Calculated properties

hydroxylated wurtzite ZnO(0001) with a bridging OH density of 5.6 × 10¹⁴ cm⁻², surface Zn atom (bonded to 4 O; 1.3 Å below the adsorbate-free surface's top heavy atom; one of 2 alike) beside the adsorbed product of the step O-H* + InCp → O-In* + CpH, areal coverage of 0.92 per square nanometer / PBEsol ΔSCF on r2SCAN+rVV10 geometries (remark: its lab check passed, but had no case like this; the slab has an unscreened polarization field; the slab's own field lowers the top's lines by roughly 0.2 eV against the substrate's; its calibration, in a metal, may not carry over; the product may have lower forms) / EB(Zn 2p3/2) (adsorbate-free surface E_vac = 0, calibrated to one experimental line): 1024.41 eV